Calculated properties

Compound & Space group & System & Method & Remark & M_tot per cell [μB] & Maximum spin magnetic moment on a single atom [μB] \\
\hline
LiCu2TaSe4 & P-42m & Cl substituting for Se, 1 in 16 & r²SCAN & - & 1 & 0.506 \\
ordered Sc0.25Ga0.5Al0.25N & #65 & Fe(Ga) center, substitution level 1/8 & GGA-PBEsol & - & 1 & 0.952 \\
WO3 & #113 & Sn(W) center, substitution level 1/8 & LDA & doubtful: the moment doesn't fit the electron count, so bands are partly filled on this k-mesh & 0.617 & 0.062 \\
ordered Mg0.5Cd0.25Hg0.25Se & #121 & Au(Hg) center, substitution level 1/4 & r2SCAN+rVV10 & doubtful & 0.333 & 0.087 \\